DFT (PBEsol) run on Nb3MoN4 (Pmm2), neutral Nb vacancy (site 3 of 3), 32-atom cell finished: density of states within about 0.4 eV of the Fermi level = 0.256 states/eV per atom
r2SCAN+D3(BJ) run on AcN (P63mc, #186), C dopant on a N site, sublattice concentration 1/24 finished: density of states within about 0.4 eV of the Fermi level = 0.191 states/eV per atom
r2SCAN meta-GGA run on TiW2CN2 (P-6m2), neutral C-on-N antisite, 24-atom cell finished: density of states within about 0.4 eV of the Fermi level = 0.285 states/eV per atom
DFT (PBE) run on Hf2Ti2NbN5 (Cm) finished: density of states within about 0.4 eV of the Fermi level = 0.370 states/eV per atom
r2SCAN meta-GGA run on A15 Nb3Pb, Al dopant on a Pb site, sublattice concentration 1/8 finished: density of states within about 0.4 eV of the Fermi level = 1.087 states/eV per atom
DFT (PBEsol) run on Sr2Pd2In (P-1, #2), Ag dopant on an In site, sublattice concentration 1/6 finished: density of states within about 0.4 eV of the Fermi level = 0.469 states/eV per atom
DFT-LDA run on W (Im-3m, #229), substitutional Mo, Mo doping level: 12.5% finished: density of states within about 0.4 eV of the Fermi level = 0.523 states/eV per atom
r2SCAN meta-GGA run on Hf2ZrTiN4 (P2/m) finished: density of states within about 0.4 eV of the Fermi level = 0.364 states/eV per atom